Crystal  Symmetry  Case  Theory  Remark  ΔE_sub [eV]
LaIn2BiSe4 (lanthanum indium bismuth selenide)  P2/m, #10  As_Se (next to 2 Bi, 3 In and 1 La), 1/16 substitution  LDA  doubtful: it includes the strain energy of another functional's geometry  0.93
Nb2MoZn  P4/mmm  Hf substituting for Nb, 1 in 16  vdW-DF3-opt1  doubtful: it includes the strain energy of another functional's geometry  -0.39
HfW3N2 (hafnium tungsten nitride)  P4mm, #99  O_N (next to 4 Hf and 2 W), 1/8 substitution  GGA-PBEsol  -  -1.24
Ti-Mo-Ir-Ag compound TiMo5IrAg  Pmm2, #25  Cd_Ag, 1/4 substitution  LDA  doubtful: it includes the strain energy of another functional's geometry  -0.07
Hf3Te2 (hafnium telluride)  I4/mmm, #139  Rh_Hf (10-fold site), 1/15 substitution  rVV10  -  0.13
Sr-Pt-Cu-Ga compound SrPt2CuGa  I-4m2, #119  Pd_Cu, 1/5 substitution  r2SCAN+D3(BJ)+SOC  doubtful: it includes the strain energy of another functional's geometry  -0.02
Mg-La-Zn compound MgLaZn  P31m, #157  Ga_Zn (next to 6 La and 3 Mg), 1/9 substitution  r²SCAN  -  -0.81
La3Co2Ge4 (lanthanum cobalt germanide)  C2/m, #12  Bi_Ge (3-fold site), 1/12 substitution  BEEF-vdW  doubtful: it includes the strain energy of another functional's geometry  0.84